DFT-r2SCAN run on AgCuCdSiSe4 in I-4 finished: ωLO,max = 414 cm-1
r2SCAN+rVV10 run on NdYb3S6 in P21/m, at 600 K finished: median vg of heat-carrying phonons along the κ_max direction = 1.4 km/s, median phonon lifetime (heat-carrying modes, κ_max direction) = 5.7 ps